Simulation summary

RPBE//rev-vdW-DF2 gives the reaction Ru(EtCp)(dmpd)* → Ru(dmpd)* + (EtCp)* on Ru(0001) precovered with 7.5 O per nm² (1.59 nm² cell, dmpd: 2,4-dimethylpentadienyl) (remark: DFT didn't follow the whole path; the clean surface's value is doubtful; it binds differently on the clean surface) an E_TS(covered) − E_TS(clean), both relative to the gas phase of 0.25 eV.
optB88-vdW//rev-vdW-DF2 gives the bond-breaking step MoF6* → MoF5* + F* on fluorine-precovered molybdenum (110), 10.7 F nm⁻² (1.12 nm² cell) (remark: the same calculation in rev-vdW-DF2 missed its lab check on clean surfaces' barriers; the layer has a lower arrangement that the search missed; the layer rearranges into a higher form than its reference, and a lower one may exist; DFT didn't follow the whole path; the clean surface's value is doubtful) an E_TS(covered) − E_TS(clean), both relative to the gas phase of 0.58 eV.